First-principles data

grain boundary diffusion of B in bcc Mo along the Σ3(111)[1-10] symmetric tilt boundary by r2SCAN (remark: this method missed its lab check) → interstitial B migration energy along [1-10] 1.87 eV, interstitial B migration energy along [11-2] 1.91 eV